ordered Ta1.5Nb0.5VN3 in P-6
functional: DFT (LDA)
ΔE_f: -1.5 eV per atom

iron nickel fluoride (FeNiF6) in R-3
functional: DFT-PBEsol
ΔE_f: -1.8 eV per atom

Po3TeSe8 in C2
functional: r2SCAN+D3(BJ)
ΔE_f: 0.0 eV per atom

intermetallic EuMn2Bi2 in P-3m1
functional: SOGGA
remark: not the ground state
ΔE_f: 0.1 eV per atom

Al2Rh in C2/m
functional: r2SCAN+SOC
ΔE_f: -0.6 eV per atom

zirconium zinc phosphide (Zr6ZnP2) in P-62m
functional: MS2
remark: doubtful: it includes the strain energy of another functional's geometry
ΔE_f: -0.8 eV per atom

intermetallic PdAu2Sn4 in R-3m
functional: DFT-PBEsol
ΔE_f: -0.3 eV per atom

In4GaN2Sb3 in R3m
functional: DFT-HSE06
ΔE_f: 0.2 eV per atom

chromium nickel sulfide (CrNi3S4) in P-43m
functional: BEEF-vdW
ΔE_f: -0.6 eV per atom

intermetallic LaTi3 in P-6m2
functional: DFT-HSE06
ΔE_f: 0.3 eV per atom

CGe5SiSn in Cm
functional: DFT-PBEsol
ΔE_f: 0.3 eV per atom

intermetallic Y8Ru2CoNi in P422
functional: DFT-r2SCAN
ΔE_f: -0.2 eV per atom